Simulation summary

Compound; Symmetry; Theory; Remark; ΔH_mix relative to La₂FeCoGe₄ (Amm2) and La₂CuCoGe₄ (Amm2) [meV per atom]
La₄FeCuCo₂Ge₈; Cm; r2SCAN meta-GGA; doubtful: it includes the strain energy of another functional's geometry; 3.285